{"compound": "amorphous SiO2 with 4.1 OH per nm²", "system": "full inhibitor layer of methanesulfonic acid (bound by MeSO3H + OH* → CH3SO3* + H2O), 1.45 nm² cell, 3.4 molecules per nm²", "method": "r²SCAN+rVV10", "remark": "one patch of a glass that a learned potential made; the slab has a lower form", "highest occupied level of the slab (relative to vacuum) [eV]": -7.48, "lowest unoccupied level of the slab (relative to vacuum) [eV]": -1.67}